DFT results

bimolecular gas-phase exchange AlH(CH$_3$)$_2$ + Si$_2$H$_6$ → AlH$_2$(CH$_3$) + CH$_3$SiH$_2$SiH$_3$ / ωB97X-D3(BJ) / ΔS$_r$(T = 298 K, P = 1 bar): 5.2 J/(mol K) / ΔZPE of reaction: 0.8 kJ/mol
pristine Ru(0001), reaction Ta(NtBu)(NMe2)3 → C10H26N4Ta* + H* (by C-H scission; Ta(NtBu)(NMe2)3 = (tert-butylimido)tris(dimethylamido)tantalum), A = 1.01 nm², P = 10 Pa / transition-state theory on r2SCAN+rVV10 (remark: this method missed its lab check on sticking probabilities; crowded by its periodic images; with estimated vibrations) / activation energy of the reaction from the adsorbed state, from the local Arrhenius slope at 250 °C: 0.30 eV / log10 of the prefactor of the reaction from the adsorbed state in s⁻¹ at 250 °C: 12.7 / log10(k/s⁻¹) from the adsorbed state at 250 °C: 9.8 / base-10 logarithm of the reverse rate coefficient in s⁻¹ at 250 °C: 2.0 / log10 of the reaction probability at 250 °C: 0.0
amorphous TiSi2O6, reaction Ti-O + H2O → Ti-OH + H-O of one molecule with one Ti-O bond, at one 1.81 Å bond picked as typical, with the attacked Ti bonded to 4 O, and the leaving O to 1 Si and 1 Ti at an angle of 155° to the bond / PBE0-D3(BJ) on r2SCAN+rVV10 geometries (remark: a learned potential made the glass; the attacked bond doesn't fully break) / theoretical Γ-point band gap of the cell at the transition state: 5.88 eV / theoretical HOMO–LUMO gap of the product cell at Γ: 5.78 eV
solid C8H28N8Si (SMILES CN(C)N[Si](NN(C)C)(NN(C)C)NN(C)C), molecular crystal, sp. gr. P2/c, Z(primitive) = 4 / rev-vdW-DF2 / crystal density: 1.146 g/cm3 / lattice repeat distance along the unique axis: 4.945 Å
cobalt monosilicide (P2$_1$3), Ru on the Co site (Ru$_\text{Co}$) / RPBE + defect scattering theory (remark: not checked against measurements; only the initial slope, as a whole at.% may add far less) / residual resistivity increase per at.% of defects, dilute limit: 361 μΩ cm per at.%
one N atom replacing one O atom in a-Ga$_2$O$_3$, at the position of a host O atom formerly bound to Ga (1.85 Å), Ga (1.85 Å) and Ga (1.96 Å) / r2SCAN (remark: a learned potential made the glass; not checked against measurements, and a related check on crystals missed; the RPA puts such levels lower in energy; one site in one model) / (-/+) charge transition level below the CBM: 1.14 eV
polar orthorhombic (Pca21) Hf$_{0.5}$Zr$_{0.5}$O$_2$ with Y on 6.25% of the cation sites and compensating vacancies on 1.56% of the O sites, (111) growth plane, 0% biaxial strain, disorder represented by a single quasi-random Hf$_{15}$Zr$_{15}$Y$_2$O$_{63}$ supercell / r2SCAN (remark: not checked against measurements) / average low-frequency dielectric constant at constant strain: 23.6 / ε$_⊥$ (static, normal to the film plane, fixed strain): 23.3 / average high-frequency dielectric constant ε$_∞$: 4.79 / κ along the long axis a (static, fixed strain): 20.4 / static dielectric constant along b at fixed strain: 25.1 / κ along the polar axis c (static, fixed strain): 25.4
clean amorphous HfO$_2$ surface, etch step *HfBr3 + HBr(g) → *HfBr3-Br + H (on 1 O) (HBr splitting its H-Br bond; once the site has reacted with 3 HBr), simulation cell with a 1.19 nm² cross-section parallel to the surface / RPBE//r2SCAN+rVV10 (remark: not checked against measurements; a surface atom is also pulled from its site; one patch of a glass that a learned potential made; other bonds change too; the product isn't quite the equation's) / ΔE$_{rxn}$ (separated reactants → product): -1.20 eV
low-density amorphous InGaZnO$_4$ (5.24 g/cm³), Ga atom (bonded to 4 O; 3.78 Å from the defect) at an O vacancy holding one H (charge -1; as H on metal; the missing O was bonded to 2 Ga and 1 Zn; nearest metals Ga at 1.7 Å, Ga at 1.8 Å, Zn at 3.1 Å, Zn at 3.3 Å and In at 3.4 Å) / r2SCAN (remark: such values missed their lab check; a learned potential made the glass; metals trap two of the electrons, and in HSE06 such forms are almost never as stable as charge +1) / ⁷¹Ga QCC (C_Q): -13.8 MHz / EFG tensor asymmetry: 0.33
the reaction Ta((CH3)3CN)(N(CH3)2)3(g) + Si2H6(g) → TaSi2(s) + CH3C(CH2)CH3(g) + 2 CH3NCH2(g) + 2 HCN(g) + 13/2 H2(g) / ωB97M(2) with measured sublimation enthalpies and rev-vdW-DF2's formation energy of the solid (remark: the same calculation in ωB97M-V missed its lab check) / ΔH$_r$ at 298 K: 5.34 eV
zinc-blende gallium(III) arsenide, missing Ga atom next to O on the As site (v$_\text{Ga}$–O$_\text{As}$), charge 0, spin 1, about Cs symmetry, nucleus: As with 3 Ga at 2.44 to 2.46 Å, with the most spin, mean of 2 alike / HSE06 (remark: the isotropic part lacks core polarization; in a test radical the isotropic part was over 25% off the all-electron value) / isotropic hyperfine coupling to arsenic-75: 211 MHz / axial hyperfine interaction parameter b for ⁷⁵As (where A∥ = a + 2b): 67.2 MHz
entrance-channel complex of the gas-phase GaF$_3$ + Si$_2$H$_6$ → Ga(SiH$_3$)F$_2$ + SiH$_3$F silylation, 2S+1 = 1 / ωB97X-D3(BJ) / Si–F distance (bond formed in the reaction): 3.08 Å / MBO(Si–F) for the bond formed during the reaction: 0.03
pristine W(110), bis(tert-butylimido)bis(dimethylamido)molybdenum adsorbed on a full inhibitor layer of butanal (bound by butanal → C4H7O* + ½ H2; 4.0 per nm²), A = 1.48 nm², P = 10 Pa / transition-state theory on optB88-vdW//r2SCAN+rVV10 (remark: not checked against measurements; with estimated vibrations) / base-10 logarithm of the equilibrium fractional coverage of the intact adsorbate at 250 °C, without reactions: -7.2
CaPd$_2$Al$_3$ (P6/mmm), r²SCAN geometry / LAK + Boltzmann transport with a constant mean free path (remark: the same calculation in r2SCAN missed its lab check; a component's sign depends on the scattering that is assumed) / low-field ordinary Hall constant at 295 K for a field applied along the a direction (positive if hole-like): 1.72 ×10⁻¹⁰ m³/C / low-field ordinary Hall coefficient R$_H$ at 295 K for B ∥ c: -4.50 ×10⁻¹⁰ m³/C / ordinary ⟨R$_H$⟩ (295 K, B → 0, orientation average): -0.352 ×10⁻¹⁰ m³/C
Si dangling bond (backed by one Ge, one O and one Si) with Sb in place of the Si near the interface of HfO2/SiO2 on Si0.75Ge0.25(001) strained to Si, 0.6 Å into Si$_{0.75}$Ge$_{0.25}$ from interface 1 (top (001) face of Si$_{0.75}$Ge$_{0.25}$, in contact with SiO$_2$) / HSE06 (remark: one site in one model) / net spin magnetic moment in charge state -1: 1 μ_B / shortest bond length of the Sb atom, to Si, charge state -1: 2.548 Å / IAO partial charge on Sb (charge state -1): 0.18 e / largest Hirshfeld atomic magnetic moment, on Sb, in charge state -1: 0.60 μ_B
amorphous ternary oxide containing indium and gallium in a mole ratio of 3 to 1, O atom (of those within 4 Å) whose 1s level changes most at an O vacancy holding two H (charge 0) / r2SCAN ΔSCF (remark: not checked against measurements; a learned potential made the glass) / avg. ΔBE(O 1s) (4 sites, vs. mean O BE of the defect-free film): -0.13 eV / O 1s BE shift vs. the defect-free film's O mean (lowest of 4 sites): -0.43 eV / highest of 4 site-resolved oxygen 1s binding-energy shifts, with the oxygen mean in the defect-free film taken as zero: 0.23 eV / intersite spread in the chemical shift of the O 1s photoelectron binding energy (1σ, 4 sites): 0.27 eV